crystal  symmetry  functional  energy relative to the composition-weighted average of ZrSe5 and HfSe5 in their Cmcm forms [meV/atom]
ordered Hf0.5Zr0.5Se5  Amm2  HSE06+D3(BJ)  -0.001